FE Hf0.5Zr0.5O2(111) (Pca2_1) between (111)-oriented platinum plates with no voltage across them, 6 cation planes thick, ordered alloy, fcc Pt strained to fit the film, abrupt single-domain model, polarization counted from cubic fluorite, with 1/2 H added for each outermost cation at its top interface, polarized away from the top interface, at the interface that the polarization points away from
functional: r2SCAN+rVV10
remark: not checked against measurements
areal density of contacts from the film's H to the electrode's Pt: 2.2 per nm²
shortest length of contacts from the film's H to the electrode's Pt: 1.56 Å
mean length of contacts from the film's H to the electrode's Pt: 1.56 Å
areal density of contacts from the film's O to the electrode's Pt: 4.4 per nm²
shortest length of contacts from the film's O to the electrode's Pt: 2.04 Å
mean length of contacts from the film's O to the electrode's Pt: 2.13 Å